DFT results

Ca₂Ag₄Al₅ (No. 69) by r2SCAN meta-GGA => plasma frequency 3.54 eV, rms Fermi velocity 6.20 ×10⁵ m/s, resistivity times mean free path 25.9 ×10⁻¹⁶ Ω m², lowest plasma frequency 2.94 eV, highest plasma frequency 3.94 eV, resistivity times mean free path along best axis 21.9 ×10⁻¹⁶ Ω m²
La4Ir7Ge6 (Im-3m) by r2SCAN meta-GGA => plasma frequency 2.48 eV, rms Fermi velocity 3.03 ×10⁵ m/s, resistivity times mean free path 28.2 ×10⁻¹⁶ Ω m²